HSE06+D3(BJ) predicts that C6H8In2O4 (P-1, triclinic) (remark: doubtful) has a hole effective mass (harmonic mean over directions) of 1.358 m0.